DFT results

sX-LDA run on RhAsS(001) surface [P2₁3, no. 198], film 11.5 angstroms in thickness finished: theoretical Eg (direct) = 0.697 eV
optPBE-vdW run on Cd3Zn2SSe4 [R3m], (11-20) surface, 8.3 Å film finished: theoretical Eg (direct) = 1.496 eV
HSE run on FrRb₄H₅ [Immm, no. 71] finished: theoretical Eg (direct) = 3.519 eV
LDA run on MgPb₃S₂Se₂ [R-3m, no. 166] (remark: doubtful: the gap is so narrow that the bands may be crossed or inverted) finished: theoretical Eg (direct) = 0.482 eV